DFT results

When an In substitutional on Sn (site 2 of 2) in lead tin oxide PbSn2O3 (#129) (site fraction 1/8) is calculated with DFT (PBEsol) (remark: doubtful), the net spin magnetic moment per cell is 0.355 Bohr magnetons and the maximum local spin moment is 0.108 Bohr magnetons.

When a Pb substitutional on In (next to 1 As and 3 P) in In6SbAs2P3 (#157) (16.7% Pb-doped) is calculated with r2SCAN meta-GGA (remark: doubtful), the net spin magnetic moment per cell is 0.375 Bohr magnetons and the maximum local spin moment is 0.054 Bohr magnetons.

When a neutral Al-site vacancy (next to 4 As) in ordered Al0.5Ga0.5P0.25As0.75 (#6) (simulation box of 32 atoms) is calculated with DFT-LDA (remark: doubtful: the moment doesn't fit the electron count, so bands are partly filled on this k-mesh), the net spin magnetic moment per cell is 1.536 Bohr magnetons and the maximum local spin moment is 0.105 Bohr magnetons.

We ran DFT (PBE) on a Co substitutional on Fe in cubic iron disulfide (site fraction 1/8) (remark: doubtful) and found that its net spin magnetic moment per cell is 0.330 Bohr magnetons and its maximum local spin moment is 0.164 Bohr magnetons.

We ran DFT (PBE) on a neutral F vacancy (7-fold site) in CaHfO2F2 (R3m) (24-atom cell) (remark: doubtful) and found that its net spin magnetic moment per cell is 0.087 Bohr magnetons and its maximum local spin moment is 0.013 Bohr magnetons.

We ran vdW-DF-cx on a neutral Cu-site vacancy in cuprous chromite (#12) (simulation box of 32 atoms) (remark: doubtful: the moment doesn't fit the electron count, so bands are partly filled on this k-mesh) and found that its net spin magnetic moment per cell is 0.873 Bohr magnetons and its maximum local spin moment is 2.573 Bohr magnetons.

When Al substituting for Si in GeSi2O6 (C2) (12.5% Al) is calculated with DFT (PBE), the net spin magnetic moment per cell is 1 Bohr magnetons and the maximum local spin moment is 0.152 Bohr magnetons.

When a Co substitutional on Pt (4-fold site) in lithium platinum sulfide LiPt2S3 (#166) (25% Co-doped) is calculated with DFT (PBEsol), the net spin magnetic moment per cell is 1 Bohr magnetons and the maximum local spin moment is 0.916 Bohr magnetons.

When a neutral Al-site vacancy (site 3 of 3) in indium gallium aluminum phosphide InGa2Al3P6 (#8) (simulation box of 36 atoms) is calculated with DFT (PBEsol), the net spin magnetic moment per cell is 0.999 Bohr magnetons and the maximum local spin moment is 0.187 Bohr magnetons.

We ran r2SCAN meta-GGA on a neutral Al-on-P antisite in zinc-blende aluminum phosphide (#216) (simulation box of 32 atoms) and found that its net spin magnetic moment per cell is 2 Bohr magnetons and its maximum local spin moment is 0.210 Bohr magnetons.

We ran r2SCAN meta-GGA on an As substitutional on Si in strontium calcium silicide SrCaSi (#62) (25% As-doped) (remark: doubtful) and found that its net spin magnetic moment per cell is 0.008 Bohr magnetons and its maximum local spin moment is 0.000 Bohr magnetons.

We ran revPBE on a neutral Mn-site vacancy in manganese selenide (#166) (simulation box of 28 atoms) (remark: doubtful: the moment doesn't fit the electron count, so bands are partly filled on this k-mesh) and found that its net spin magnetic moment per cell is 3.86 Bohr magnetons and its maximum local spin moment is 4.170 Bohr magnetons.